Calculated properties

rhombohedral Al<sub>2</sub>GaO<sub>6</sub>Sc [R3, no. 146] was studied in PBE, where its computed lowest direct bandgap equals 4.197 eV.
tetragonal O<sub>6</sub>SnSrZr<sub>2</sub> [P4/mmm, no. 123] was studied in PBEsol, where its V/N equals 14.1 Å³ per atom.